* CeNa$_{2}$O$_{4}$Y (space group P2/m, #10): r²SCAN+U electron mass (along b) 0.83 m_e, electron mass (along c) 0.90 m_e, electron mass (normal to the bc plane) 1.2 m_e
* FFrI$_{2}$ (space group P4/mmm, #123): r²SCAN+rVV10 electron mass (in the ab plane) 1.3 m_e, electron mass (along c) 0.13 m_e
* Br$_{6}$GaRb$_{2}$Sc (space group R-3, #148): r²SCAN+rVV10 electron mass (in the ab plane) 1.9 m_e, electron mass (along c) 2.4 m_e
* C$_{11}$H$_{10}$ClN$_{3}$O (space group P-1, #2): r²SCAN+rVV10 electron mass (at 4° from [1−10]) 2.4 m_e, electron mass (at 21° from [11−1]) 11 m_e, electron mass (at 13° from [111]) 18 m_e
* Cr$_{2}$Se$_{4}$V (space group C2/m, #12): r2SCAN electron mass (along b) 1.1 m_e, electron mass (at 27° from the normal to the ab plane) 1.4 m_e, electron mass (at 8° from [10−1]) 3.3 m_e
* ScGaCr2O6 (space group R3): r²SCAN+U electron mass (in the ab plane) 1.9 m_e, electron mass (along c) 2.5 m_e
* KSr2GaO4 (space group Cmcm): r2SCAN electron mass (along a) 0.34 m_e, electron mass (along c) 0.45 m_e, electron mass (along b) 0.57 m_e
* AsFe$_{2}$P$_{3}$ (space group Pm, #6): r2SCAN electron mass (at 5° from the normal to the bc plane) 0.90 m_e, electron mass (along b) 1.1 m_e, electron mass (at 5° from c) 2.7 m_e
* Cl$_{3}$I$_{4}$Nb$_{3}$Se (space group P3m1, #156): r²SCAN+rVV10 electron mass (in the ab plane) 3.6 m_e, electron mass (along c) 1.7 m_e
* SrPbCdO4 (space group P2/m): r2SCAN electron mass (at 20° from the normal to the bc plane) 0.31 m_e, electron mass (across that direction) 0.28 m_e
* YCaLiS3 (space group C2/m): r2SCAN electron mass (along b) 0.30 m_e, electron mass (along c) 0.38 m_e, electron mass (normal to the bc plane) 1.1 m_e
* KHgPdF6 (space group C2): r2SCAN electron mass (at 8° from [101]) 14 m_e, electron mass (along b) 26 m_e